Calculated properties

r²SCAN+rVV10 predicts that the etch step CF3I(g) → CF3 (on 1 In) + I (on 1 As) (CF3I breaking its C-I bond) on bare InAs(110) (1.57 nm² cell) has a r(I-C) at the TS, bond broken of 2.81 Å and a lower-bound estimate of the imaginary harmonic frequency at the transition state of 145 cm^-1.